Computed values

CoGe₁₃Si₁₇P (Pm) was studied in r2SCAN, where its principal EFG component Vzz at the Co site equals -3.60 ×10²¹ V/m², its EFG asymmetry parameter η at the Co site equals 0.50, its magnitude of CQ(Co) equals 36.5 MHz, its maximum cobalt nuclear quadrupole resonance (NQR) frequency equals 7.63 MHz, its principal EFG component Vzz at the P site equals -6.48 ×10²¹ V/m² and its EFG asymmetry parameter η at the P site equals 0.31.